## CsNa3TiO4 in P-1
r2SCAN meta-GGA results
electrons per atom (filled shells, Cs 5p): 5.9
band centre from the valence band top (filled shells, Cs 5p): -7.08 eV
electrons per atom (filled shells, Ti 3d): 2.2
band centre from the valence band top (filled shells, Ti 3d): -1.72 eV
electrons per atom (filled shells, O 2p): 5.1
band centre from the valence band top (filled shells, O 2p): -1.06 eV

## Mg2InGa2 in P4/mbm
r2SCAN meta-GGA results
electrons per atom (filled shells, In 5s): 1.4
band centre from the Fermi level (filled shells, In 5s): -4.97 eV
electrons per atom (filled shells, In 5p): 2.2
band centre from the Fermi level (filled shells, In 5p): -3.34 eV
electrons per atom (filled shells, Ga 4s): 1.4
band centre from the Fermi level (filled shells, Ga 4s): -6.14 eV

## SrCa2Ga in Cmcm
r2SCAN meta-GGA results
electrons per atom (filled shells, Ga 4s): 1.7
band centre from the Fermi level (filled shells, Ga 4s): -5.78 eV
electrons per atom (filled shells, Ga 4p): 3.8
band centre from the Fermi level (filled shells, Ga 4p): -1.08 eV

## Mn4(PO4)3 in P-1
r²SCAN+U results
electrons per atom (filled shells, Mn 3d): 5.1
band centre from the valence band top (filled shells, Mn 3d): -2.75 eV
electrons per atom (filled shells, P 3p): 1.0
band centre from the valence band top (filled shells, P 3p): -6.27 eV
electrons per atom (filled shells, O 2p): 5.1
band centre from the valence band top (filled shells, O 2p): -4.09 eV

## CuHg2AlSe4 in I-4
r²SCAN+rVV10 results
electrons per atom (filled shells, Cu 3d): 9.8
band centre from the valence band top (filled shells, Cu 3d): -1.54 eV
electrons per atom (filled shells, Hg 5d): 10
band centre from the valence band top (filled shells, Hg 5d): -7.02 eV
electrons per atom (filled shells, Al 3p): 1.7
electrons per atom (filled shells, Se 4p): 4.8

## Sr2BiSnS5 in Cmc21
r²SCAN+rVV10 results
electrons per atom (filled shells, S 3p): 4.9
band centre from the Fermi level (filled shells, S 3p): -3.88 eV

## HfZrCr4 in F222
r2SCAN meta-GGA results
electrons per atom (filled shells, Hf 5d): 3.0
band centre from the Fermi level (filled shells, Hf 5d): -1.57 eV
electrons per atom (filled shells, Zr 4d): 3.1
band centre from the Fermi level (filled shells, Zr 4d): -1.56 eV
electrons per atom (filled shells, Cr 3d): 5.1
band centre from the Fermi level (filled shells, Cr 3d): -1.78 eV

## Nb2VGe2 in P4/mbm
r2SCAN meta-GGA results
electrons per atom (filled shells, Nb 4d): 4.5
band centre from the Fermi level (filled shells, Nb 4d): -2.80 eV
electrons per atom (filled shells, V 3d): 3.9
band centre from the Fermi level (filled shells, V 3d): -1.86 eV
electrons per atom (filled shells, Ge 4s): 1.2
band centre from the Fermi level (filled shells, Ge 4s): -10.09 eV

## Ba2CuGa7 in P4mm
r2SCAN meta-GGA results
electrons per atom (filled shells, Ga 4p): 2.3
band centre from the Fermi level (filled shells, Ga 4p): -2.96 eV

## VF4 in Pnnm
r²SCAN+U+rVV10 results
electrons per atom (filled shells, V 3d): 2.7
band centre from the valence band top (filled shells, V 3d): -4.02 eV
electrons per atom (filled shells, F 2p): 5.5
band centre from the valence band top (filled shells, F 2p): -4.18 eV

## C8H8ClN3S in P-1
r²SCAN+rVV10 results
electrons per atom (filled shells, C 2p): 2.7
band centre from the valence band top (filled shells, C 2p): -5.30 eV
electrons per atom (filled shells, H 1s): 0.6
band centre from the valence band top (filled shells, H 1s): -6.90 eV
electrons per atom (filled shells, N 2p): 3.6
band centre from the valence band top (filled shells, N 2p): -5.77 eV

## K2LiV5O14·5H2O in P-1
r2SCAN meta-GGA results
electrons per atom (filled shells, K 3p): 6.0
band centre from the valence band top (filled shells, K 3p): -10.81 eV
electrons per atom (filled shells, V 3d): 2.9
band centre from the valence band top (filled shells, V 3d): -3.12 eV
electrons per atom (filled shells, O 2p): 4.8
band centre from the valence band top (filled shells, O 2p): -2.33 eV

## Zr3C2N in C2/c
r2SCAN meta-GGA results
electrons per atom (filled shells, Zr 4d): 2.6
band centre from the Fermi level (filled shells, Zr 4d): -3.83 eV
electrons per atom (filled shells, C 2p): 3.3
band centre from the Fermi level (filled shells, C 2p): -3.21 eV
electrons per atom (filled shells, N 2p): 4.2
band centre from the Fermi level (filled shells, N 2p): -4.57 eV

## C5H4BaN2O5 in P-1
r²SCAN+rVV10 results
electrons per atom (filled shells, N 2p): 3.4
band centre from the valence band top (filled shells, N 2p): -4.43 eV
electrons per atom (filled shells, H 1s): 0.5
band centre from the valence band top (filled shells, H 1s): -6.74 eV

## HfCoIn in Cmcm
r2SCAN meta-GGA results
electrons per atom (filled shells, Hf 5d): 3.1
band centre from the Fermi level (filled shells, Hf 5d): -2.36 eV
electrons per atom (filled shells, Co 3d): 7.9
band centre from the Fermi level (filled shells, Co 3d): -1.94 eV
electrons per atom (filled shells, In 5s): 1.1
band centre from the Fermi level (filled shells, In 5s): -5.65 eV

## TiS2Cl2 in C2/m
r²SCAN+rVV10 results
electrons per atom (filled shells, Ti 3d): 2.6
electrons per atom (filled shells, S 3p): 4.2
band centre from the valence band top (filled shells, S 3p): -3.50 eV
electrons per atom (filled shells, Cl 3p): 5.4
band centre from the valence band top (filled shells, Cl 3p): -3.06 eV

## Ti4GeN2S in P-6m2
r2SCAN meta-GGA results
electrons per atom (filled shells, Ti 3d): 2.7
band centre from the Fermi level (filled shells, Ti 3d): -3.01 eV
electrons per atom (filled shells, Ge 4s): 1.5
band centre from the Fermi level (filled shells, Ge 4s): -8.99 eV
electrons per atom (filled shells, Ge 4p): 2.9
band centre from the Fermi level (filled shells, Ge 4p): -3.35 eV

## ScMg8Pd6 in R-3
r2SCAN meta-GGA results
electrons per atom (filled shells, Sc 3d): 1.8
band centre from the Fermi level (filled shells, Sc 3d): -2.48 eV
electrons per atom (filled shells, Pd 4d): 9.6
band centre from the Fermi level (filled shells, Pd 4d): -3.28 eV

## HfCuSn2 in P4/nmm
r2SCAN meta-GGA results
electrons per atom (filled shells, Sn 5p): 2.9
band centre from the Fermi level (filled shells, Sn 5p): -3.39 eV

## Cu2Ge in P-62m
r2SCAN meta-GGA results
electrons per atom (filled shells, Cu 3d): 9.7
band centre from the Fermi level (filled shells, Cu 3d): -3.63 eV
electrons per atom (filled shells, Ge 4s): 1.6
band centre from the Fermi level (filled shells, Ge 4s): -9.25 eV
electrons per atom (filled shells, Ge 4p): 3.3
band centre from the Fermi level (filled shells, Ge 4p): -4.47 eV

## La3ScMg2 in Cmmm
r2SCAN meta-GGA results
electrons per atom (filled shells, La 5d): 2.7
band centre from the Fermi level (filled shells, La 5d): -1.07 eV
electrons per atom (filled shells, La 4f): 0.1
band centre from the Fermi level (filled shells, La 4f): -0.61 eV
electrons per atom (filled shells, Sc 3d): 1.6
band centre from the Fermi level (filled shells, Sc 3d): -0.77 eV

## Sc2Ru3Si5 in Ibam
r2SCAN meta-GGA results
electrons per atom (filled shells, Sc 3d): 1.8
band centre from the Fermi level (filled shells, Sc 3d): -2.39 eV
electrons per atom (filled shells, Ru 4d): 7.6
band centre from the Fermi level (filled shells, Ru 4d): -3.09 eV
electrons per atom (filled shells, Si 3p): 2.8
band centre from the Fermi level (filled shells, Si 3p): -4.23 eV

## YScRuPt in F-43m
r2SCAN meta-GGA results
electrons per atom (filled shells, Pt 5d): 8.9
band centre from the Fermi level (filled shells, Pt 5d): -3.95 eV

## NaTlP2O7 in P-1
r2SCAN meta-GGA results
electrons per atom (filled shells, Tl 6s): 0.7
band centre from the valence band top (filled shells, Tl 6s): -6.14 eV
electrons per atom (filled shells, Tl 6p): 0.7
band centre from the valence band top (filled shells, Tl 6p): -4.36 eV
electrons per atom (filled shells, P 3p): 1.1
band centre from the valence band top (filled shells, P 3p): -5.18 eV